{"formula": "MnRuRhGe", "sg": "No. 216", "xc": "r²SCAN", "ΔE_f [eV atom⁻¹]": -0.45}
{"formula": "BaBi2ZrO6", "sg": "R3", "xc": "MACE-MPA-0+D3(BJ) (machine-learned potential)", "ΔE_f [eV atom⁻¹]": -2.35}
{"formula": "HfVF₆", "sg": "No. 225", "xc": "DFT-LDA", "remark": "doubtful: it includes the strain energy of another functional's geometry", "ΔE_f [eV atom⁻¹]": -3.43}
{"formula": "Ni₂AgIn₂", "sg": "No. 156", "xc": "GGA-PBEsol", "ΔE_f [eV atom⁻¹]": -0.08}